Computed values

Q: What does r2SCAN+rVV10 give for hexagonal RhZn₃As₃ in P6₃/mmc, No. 194?
A: The density is 7.26 g/cm³, the energy above competing phases is 295 meV/atom, the cohesive energy is 2.92 eV/atom and the states at Fermi level is 0.21 per eV per atom.

Task: estimate the r2SCAN meta-GGA result for tetragonal MnAl₃Ge in I4/mmm, No. 139.
Answer: density 4.44 g/cm³, energy above competing phases 150 meV/atom, cohesive energy 3.60 eV/atom and states at Fermi level 0.45 per eV per atom

Task: estimate the AMSET (on r2SCAN's bands) result for orthorhombic BaCu₂S₂.
Answer: mobility of electrons in the cell 19.7 cm²/(V s) and mobility of holes in the cell 21.8 cm²/(V s)

Task: estimate the r2SCAN+U result for LiCu3Mn5O12 in I212121.
Answer: largest atomic moment 3.42 μB, magnetisation 0.82 T and lead of parallel spins over the best other order -16 meV per magnetic atom

Q: What does r2SCAN meta-GGA give for HfVZn2 in Imm2?
A: The volume is 15.7 Å³ per atom.

Task: estimate the the learned potential PET-MAD, at its own relaxed structure and not DFT's result for orthorhombic NbSi in Cmcm, No. 63.
Answer: volume in a learned potential, at its own relaxed structure 15.23 Å³ per atom, formation energy in a learned potential, at its own relaxed structures -0.664 eV per atom and energy above rivals in a learned potential, at its own relaxed structures -8 meV per atom

Task: estimate the r2SCAN+DMFT at 600 K with a fixed double counting, paramagnetic result for monoclinic Nb₇Mn₄Pd₂ in C2/m, No. 12 (double counting: fixed, bands: r2scan, kelvin: 600).
Answer: paramagnet's gap by DMFT 0.0 eV, paramagnet's largest lasting local moment along one axis by DMFT 1.40 μB and largest instantaneous local moment along one axis by DMFT 2.47 μB

Q: What does r2SCAN meta-GGA give for trigonal K₃Na(SeS)(CO₃) in P3, No. 143?
A: The volume is 22.2 Å³ per atom.